Calculated properties

## monoclinic AlCoLa (No. 14)
DFT-r2SCAN results
unscreened plasma energy of free electrons: 2.19 eV
least unscreened plasma energy over polarisations: 1.95 eV
lowest plasmon: 13.52 eV
sunlight absorbed by an opaque piece: 49 %
daylight through a 10 nm film: 24 %
width of hyperbolic range: 0.00 eV